First-principles data

PET-OMAD-S (machine-learned potential) run on sodium lithium selenide NaLiSe (P4/nmm, #129) finished: Hill shear modulus = 20.66 GPa, aggregate Young's modulus Y (VRH) = 50.82 GPa, c11 = 65.71 GPa, c12 = 8.85 GPa, c13 = 19.92 GPa, c33 = 53.64 GPa
SevenNet-l3i5 (machine-learned potential) run on nickel tin oxide Ni₂SnO₄ (Fd-3m, #227) (remark: not the ground state) finished: Hill shear modulus = 43.46 GPa, aggregate Young's modulus Y (VRH) = 118.4 GPa, c11 = 180.3 GPa, c12 = 124.6 GPa, c44 = 58.57 GPa, ν (Hill average) = 0.362
PET-OMAD-S (machine-learned potential) run on magnesium silver platinum antimonide Mg₄Ag₃PtSb₄ (P-43m, #215) finished: Hill shear modulus = 20.68 GPa, aggregate Young's modulus Y (VRH) = 56.30 GPa, max. Γ phonon freq. (computed cell) = 230.6 1/cm, mixing energy relative to MgPtSb and MgAgSb in the F-43m structure = 1.347 meV/atom, ν (Hill average) = 0.361, aggregate compressional wave velocity VP = 3.708 km s⁻¹
SevenNet-l3i5 (machine-learned potential) run on lead iridium bismuth oxide Pb₂IrBiO₆ (R-3, #148) finished: Hill shear modulus = 31.52 GPa, aggregate Young's modulus Y (VRH) = 86.62 GPa, ν (Hill average) = 0.374, aggregate compressional wave velocity VP = 3.928 km s⁻¹, transverse wave speed cT in a polycrystalline solid = 1.762 km s⁻¹, θD from elastic constants = 240.4 K
PET-OMAD-S (machine-learned potential) run on B3 Ga1 N4 (P-43m, #215) finished: Hill shear modulus = 227.8 GPa, aggregate Young's modulus Y (VRH) = 548.0 GPa, max. Γ phonon freq. (computed cell) = 1028 1/cm, mixing energy relative to GaN and BN in the F-43m structure = 326.3 meV/atom, ν (Hill average) = 0.203, calculated Vickers hardness (empirical relation) = 34.39 GPa
EAM (force field) run on MgZrCu4 (F-43m) finished: Hill shear modulus = 43.43 GPa, aggregate Young's modulus Y (VRH) = 115.1 GPa, c11 = 148.0 GPa, c12 = 90.13 GPa, c44 = 57.04 GPa, ν (Hill average) = 0.325
PET-OMat-S (machine-learned potential) run on Bi1 Ga1 Ge2 (I-42d, #122) finished: Hill shear modulus = 24.43 GPa, aggregate Young's modulus Y (VRH) = 61.15 GPa, c11 = 61.32 GPa, c12 = 30.22 GPa, c13 = 29.58 GPa, c33 = 68.22 GPa
PET-OMAD-S (machine-learned potential) run on ruthenium aluminum germanide Ru₄AlGe₃ (Im-3m, #229) finished: Hill shear modulus = 91.93 GPa, aggregate Young's modulus Y (VRH) = 241.3 GPa, max. Γ phonon freq. (computed cell) = 315.4 1/cm, mixing energy relative to RuAl and RuGe in the Pm-3m structure = -42.21 meV/atom, ν (Hill average) = 0.313, aggregate compressional wave velocity VP = 5.768 km s⁻¹
PET-OMat-S (machine-learned potential) run on As3 Ga3 In1 Sb1 (Pm, #6) finished: Hill shear modulus = 29.78 GPa, aggregate Young's modulus Y (VRH) = 74.75 GPa, ν (Hill average) = 0.255, calculated Vickers hardness (empirical relation) = 4.497 GPa, aggregate compressional wave velocity VP = 4.181 km s⁻¹, transverse wave speed cT in a polycrystalline solid = 2.398 km s⁻¹
PET-MAD-S 1.6 (machine-learned potential) run on LaPdSn2Si (I4mm) finished: Hill shear modulus = 26.92 GPa, aggregate Young's modulus Y (VRH) = 72.43 GPa, c11 = 104.6 GPa, c12 = 63.47 GPa, c13 = 63.16 GPa, c33 = 112.7 GPa
GGA-PBEsol run on HfTi2Ru3Al6 (Imm2) finished: Hill shear modulus = 50.17 GPa, aggregate Young's modulus Y (VRH) = 136.9 GPa, max. Γ phonon freq. (computed cell) = 396.4 1/cm, mixing energy relative to TiRuAl₂ and HfRuAl₂ in the F-43m structure = 1.287 meV/atom, ν (Hill average) = 0.365, aggregate compressional wave velocity VP = 5.800 km s⁻¹
PET-MAD-S 1.6 (machine-learned potential) run on Mg2 S3 Te1 Zn2 (P3m1, #156) finished: Hill shear modulus = 22.73 GPa, aggregate Young's modulus Y (VRH) = 60.02 GPa, c11 = 86.31 GPa, c12 = 39.67 GPa, c13 = 35.70 GPa, c33 = 107.5 GPa
PET-OMAD-S (machine-learned potential) run on Lu2 Se1 Si1 (R-3m, #166) finished: Hill shear modulus = 18.12 GPa, aggregate Young's modulus Y (VRH) = 49.22 GPa, c11 = 76.12 GPa, c12 = 36.97 GPa, c13 = 60.54 GPa, c33 = 76.92 GPa
MACE-MPA-0 (machine-learned potential) run on Ca3ZnO4 (Cmmm) finished: Hill shear modulus = 48.34 GPa, aggregate Young's modulus Y (VRH) = 126.6 GPa, ν (Hill average) = 0.309, aggregate compressional wave velocity VP = 6.660 km s⁻¹, transverse wave speed cT in a polycrystalline solid = 3.501 km s⁻¹, θD from elastic constants = 494.0 K
PET-OMAD-S (machine-learned potential) run on cobalt tin silicide Co₄SnSi₇ (P-43m, #215) finished: Hill shear modulus = 61.14 GPa, aggregate Young's modulus Y (VRH) = 162.7 GPa, max. Γ phonon freq. (computed cell) = 380.7 1/cm, mixing energy relative to CoSi₂ and CoSn₂ in the Fm-3m structure = 79.22 meV/atom, ν (Hill average) = 0.331, aggregate compressional wave velocity VP = 6.504 km s⁻¹
r²SCAN run on As3 Cd4 P5 (P2, #3) finished: Hill shear modulus = 26.14 GPa, aggregate Young's modulus Y (VRH) = 66.68 GPa, max. Γ phonon freq. (computed cell) = 437.6 1/cm, mixing energy relative to CdAs₂ and CdP₂ in the I4122 structure = 18.03 meV/atom, ν (Hill average) = 0.276, aggregate compressional wave velocity VP = 4.158 km s⁻¹